Simulation summary

We ran hybrid DFT (HSE06) on a neutral V_{Ba} center in BaPt2As2 (space group I4/mmm, no. 139) (30-atom host supercell, chemical potentials taken from the elemental phases) (remark: doubtful: it includes the strain energy of another functional's geometry) and found that its formation energy is 4.43 eV.
We ran DFT (PBEsol) on a Na_{Rb} center (8-fold site) in Rb3MgH5 (space group I4/mcm, no. 140) (on 1 of 12 sublattice sites) and found that its substitution energy is 0.34 eV.
We ran hybrid DFT (HSE06) on Hf2ZrTi3Sn3 (space group Amm2, no. 38) and found that its density of states within about 0.4 eV of the Fermi level is 0.471 states/eV per atom.
When Zr2PtSi2 (space group P4/mbm, no. 127) is calculated with DFT (r2SCAN), the formation energy is -1.08 eV per atom.
When the (010) face of Ge6TeSe5 (space group Cm, no. 8) (thickness t = 11.9 Å) is calculated with rev-vdW-DF2, the ionization potential is 5.14 eV.
When the (101) face of cesium bisulfide (space group I4/m, no. 87) (thickness t = 6.0 Å) is calculated with AM05, the electron affinity is 0.38 eV.
When a Pt_{Rh} center in NbRh (space group P4/mmm, no. 123) (on 1 of 16 sublattice sites) is calculated with r2SCAN+SOC, the density of states within about 0.4 eV of the Fermi level is 0.828 states/eV per atom.
When Y2CBr2 (space group R-3m, no. 166) is calculated with DFT-LDA, the computed widest gap near the Fermi level is 0.768 eV and the computed gap between filled and empty levels is 0.768 eV.